First-principles data

When Ca2ZnCu11Ge4 [I4/mmm] is calculated with HSE06, the volume is 15.3 Å^3/atom.
We ran LDA on MgNiO2 [Pmmm] and found that its largest on-site spin moment is 1.213 Bohr magnetons.
When the (100) face of YGe3 [Cmcm, orthorhombic] (8.0 Å thick layer) is calculated with HSE06 (remark: doubtful), the average DOS within approximately ±0.2 eV of the Fermi level is 0.468 states/eV per atom.
When the (010) surface of La3In2Ga2 [C2/m] (4.1 Å film) is calculated with BEEF-vdW, the average DOS within approximately ±0.2 eV of the Fermi level is 1.287 states/eV per atom.
When Sc3Ga2N5 [Immm] is calculated with r2SCAN, the volume is 10.7 Å^3/atom.
When Zr5S2 [P-1, triclinic] is calculated with PBEsol, the average DOS within approximately ±0.4 eV of the Fermi level is 0.732 states/eV per atom.
When the (10-10) face of LaNi2In [R-3m, rhombohedral] (7.7 Å thick layer) is calculated with PBEsol, the vacuum work function is 3.09 eV.
We ran PBEsol on the point defect Cd_Ag in AgCuIn2Te4 [I-42m, tetragonal] (substitution level 1/4) and found that its substitution energy E_sub is -0.04 eV.
We ran r2SCAN on a thin (110)-oriented layer of VRu (approximately 13 Å thick, with Pt on the outermost Ru sites) and found that its calculated energy band gap is 0.00 eV.
When TaPtTe5 [Cmcm, orthorhombic] is calculated with rev-vdW-DF2, the volume is 28.0 Å^3/atom.
When the point defect Ga_B in molybdenum iron boride [P4/mbm, tetragonal] (substitution level 1/12) is calculated with r2SCAN, the average DOS within approximately ±0.4 eV of the Fermi level is 0.477 states/eV per atom, the near-EF spin polarization is 3.41 %, the total magnetization of the cell is 14.61 Bohr magnetons and the largest on-site spin moment is 2.308 Bohr magnetons.
When Sr2Pt4CuAl3 [P-4m2, tetragonal] is calculated with HSEsol, the average DOS within approximately ±0.4 eV of the Fermi level is 0.374 states/eV per atom.